First-principles data

initially adsorbate-free Al(110) slab with Br added at an areal density of 4.4 nm⁻², recoil ejection of AlBr from the surface, COM kick to AlBr along the outward normal, E_recoil = 3.15 eV, 7 Al-Al bonds to slab, group's Al at depth 2.31 Å from topmost atom, A_cell = 0.90 nm², T = 0 K, one run by r²SCAN molecular dynamics => rise of the AlBr (at 280.33 fs) 3.51 Å, rise of the AlBr (at 381.62 fs) 4.02 Å